DFT results

When As<sub>8</sub>Ga<sub>5</sub>In<sub>3</sub> (R3m) (R3m configuration, 12% heteroatomic pairs) is calculated with DFT (r2SCAN), the density is 5.390 g/cm3, the ⟨d<sub>NN</sub>⟩ is 2.498 Å, the cell length a is 4.124 Å and the cell length c is 81.12 Å. When Ni<sub>2</sub>Sn<sub>2</sub>Sr (I4/mmm) is calculated with DFT (r2SCAN), the density is 6.832 g/cm3, the ⟨d<sub>NN</sub>⟩ is 2.713 Å, the cell length a is 4.462 Å, the cell length c is 10.80 Å and the average Sn-site bond length (4 nearest neighbors) is 2.515 Å. When Co3B (I-42m) is calculated with DFT (PBEsol), the density is 8.736 g/cm3, the ⟨d<sub>NN</sub>⟩ is 2.074 Å, the cell length a is 8.266 Å, the cell length c is 4.176 Å and the d<sub>avg</sub> (Co site to first-shell neighbours) is 2.427 Å. As measured, Co3B (orthorhombic, Pnma) has a density of 8.13 g/cm³. When Hg<sub>3</sub>Mg<sub>3</sub>Se<sub>4</sub>Te<sub>2</sub> (P3m1) is calculated with DFT (PBEsol), the density is 5.820 g/cm3, the ⟨d<sub>NN</sub>⟩ is 2.639 Å, the cell length a is 4.389 Å and the average Hg-site bond length (4 nearest neighbors) is 2.708 Å. We ran DFT (r2SCAN) on Cu<sub>2</sub>Pt<sub>2</sub>Zn (R-3m) and found that its density is 14.22 g/cm3, its ⟨d<sub>NN</sub>⟩ is 2.591 Å, its cell length a is 2.700 Å, its cell length c is 32.33 Å and its average Zn-site bond length (12 nearest neighbors) is 2.629 Å. When In<sub>4</sub>NP<sub>2</sub>Sb (Pmm2) is calculated with DFT (r2SCAN), the density is 5.529 g/cm3, the ⟨d<sub>NN</sub>⟩ is 2.407 Å, the cell length a is 4.110 Å, the b is 8.376 Å, the cell length c is 5.731 Å and the average N-site bond length (4 nearest neighbors) is 2.256 Å. When Fe<sub>2</sub>WZn (P4/mmm) is calculated with DFT (PBEsol), the density is 12.08 g/cm3, the ⟨d<sub>NN</sub>⟩ is 2.544 Å, the cell length a is 2.684 Å, the cell length c is 6.887 Å and the average Fe-site bond length (12 nearest neighbors) is 2.603 Å. When Al<sub>3</sub>As<sub>3</sub>B<sub>5</sub>N<sub>5</sub> (P3m1) is calculated with r²SCAN+rVV10, the density is 3.974 g/cm3, the ⟨d<sub>NN</sub>⟩ is 1.892 Å, the cell length a is 2.801 Å and the cell length c is 26.43 Å. When C<sub>4</sub>P<sub>8</sub>SiSn (P-43m) is calculated with DFT (r2SCAN), the density is 0.880 g/cm3, the ⟨d<sub>NN</sub>⟩ is 1.729 Å, the cell length a is 9.418 Å and the d<sub>avg</sub> (P site to first-shell neighbours) is 1.609 Å. When AgNiSn (F-43m) is calculated with DFT (r2SCAN), the density is 8.676 g/cm3, the ⟨d<sub>NN</sub>⟩ is 2.608 Å, the cell length a is 6.022 Å and the average Ni-site bond length (8 nearest neighbors) is 2.608 Å. When CsF<sub>6</sub>LaPb (P321) (P3 configuration, 40% heteroatomic pairs) is calculated with hybrid DFT (HSE06), the density is 6.213 g/cm3, the ⟨d<sub>NN</sub>⟩ is 2.457 Å, the cell length a is 6.872 Å and the cell length c is 7.750 Å. When LaCoSi2 (Cmcm) is calculated with DFT (r2SCAN), the density is 5.897 g/cm3, the ⟨d<sub>NN</sub>⟩ is 2.501 Å, the cell length a is 4.233 Å, the b is 16.55 Å, the cell length c is 4.083 Å and the average Co-site bond length (5 nearest neighbors) is 2.351 Å. We ran DFT (r2SCAN) on AuHf<sub>3</sub>N (Pm-3m) ((110) biaxial strain, ε = -2%) and found that its density is 15.03 g/cm3, its ⟨d<sub>NN</sub>⟩ is 2.344 Å, its shortest N–neighbor distance in the first coordination shell is 2.149 Å, its d<sub>max</sub> from N to its first coordination shell is 2.191 Å and its out-of-plane strain normal to (110) is 1.813 %. When As4SSe5 (C2/m) is calculated with DFT (r2SCAN), the density is 4.964 g/cm3, the ⟨d<sub>NN</sub>⟩ is 2.463 Å, the cell length a is 17.42 Å, the b is 3.779 Å, the cell length c is 7.509 Å and the β angle of the conventional unit cell is 100.4 degrees. We ran DFT (r2SCAN) on O<sub>2</sub>Sc (Fm-3m) and found that its density is 3.956 g/cm3, its ⟨d<sub>NN</sub>⟩ is 2.189 Å, its cell length a is 5.055 Å and its smallest separation between any scandium atom and another atom is 2.189 Å. When Ag<sub>2</sub>Mg<sub>2</sub>Sb<sub>4</sub>Sr<sub>3</sub> (P-3m1) is calculated with DFT (r2SCAN), the density is 5.189 g/cm3, the ⟨d<sub>NN</sub>⟩ is 2.988 Å, the cell length a is 4.758 Å, the cell length c is 16.55 Å and the d<sub>avg</sub> (Sb site to first-shell neighbours) is 2.830 Å.